DFT results

With GGA-PBEsol, we obtain for Ti₂Pd₂GaBi [No. 122] a formation energy of -0.48 eV per atom.
Calculations on a cobalt substitutional on rhodium (Co_Rh) in Mg₃Rh₂PdIn₃ [No. 189] (1 of 6 replaced) with GGA-PBEsol yield a substitution energy of 1.42 eV.
With r²SCAN+D4, we obtain for MgCu₂Zn₄ [No. 139] a calculated band gap of 0.00 eV.
Calculations on the (11-20) face of Ru₅Co₃ [No. 156] (6.6 Å thick) with PET-OMat-S (machine-learned potential) yield a surface energy of 2.85 J/m².
Calculations on B2 WMo with TM yield a density of states within about 0.4 eV of the Fermi level of 0.541 states/eV per atom.
Calculations on the (010) surface of Sc2S2Te [Immm] (7.6 Å film) with HSE yield a calculated band gap of 2.01 eV.
With r²SCAN, we obtain for the (001) face of RuAs₃ [No. 2] (3.9 Å thick) a surface energy of 0.94 J/m².
Calculations on a neutral selenium vacancy (V_Se) (site 2 of 3) in La₈P₃Se₅ [No. 166] (32-atom supercell) with rMS-RPBEl yield a density of states within about 0.4 eV of the Fermi level of 0.478 states/eV per atom.
Calculations on a neutral Ag-on-Sn antisite (site 5 of 5) in Au4AgCu2Sn5 [P3m1] (36-atom cell) with GGA-PBEsol yield a density of states within about 0.4 eV of the Fermi level of 0.369 states/eV per atom.
With GGA-PBEsol, we obtain for a (110) film of Nb8Mo (about 14 Å thick, with Ti for the outermost Nb) a magnetic moment of 0.30 μB per atom.
With HSE, we obtain for a (10-10)-cut slab of Cu₇Zn₂ (≈12 Å thick, Cu → Au substitution at the outermost Cu sites) (remark: doubtful) a work function of 4.72 eV.
Calculations on Ga₇PAs₆ [No. 160] with HSE yield a calculated widest gap near the Fermi level of 1.519 eV and a calculated gap between filled and empty levels of 1.519 eV.